gas-phase dissociative electron attachment e⁻ + AlH(NEt2) → AlH + NEt2⁻; ωB97M-V//ωB97X-D3(BJ) (remark: not checked against measurements); thermochemical threshold at 0 K 1.58 eV
the gas-phase dissociative ionization e⁻ + MgCp(NCO) → MgCp + NCO⁺ + 2 e⁻; PBE0-D3(BJ)//ωB97X-D3(BJ) (remark: not checked against measurements); thermochemical threshold at 0 K 16.45 eV